GGA-PBEsol predicts that neutral Au on the In site in In2Au4Rb (#140) (periodic cell with 28 atoms) has a D(E) averaged from about 0.4 eV below to about 0.4 eV above E_F of 0.303 states/eV per atom.
GGA-PBEsol gives Ti substituting for In (4-fold site) in In2CS (P3m1) (under +1% of biaxial strain in the (0001) plane (on the ordered crystal's own axes), 1 in 18) a unit cell dimension a of 3.828 angstrom, a c lattice constant of 6.533 angstrom, an average distance from the dopant site to its nearest neighbor of 1.927 angstrom and a per-atom volume change ΔV/V_0 of -0.829 %.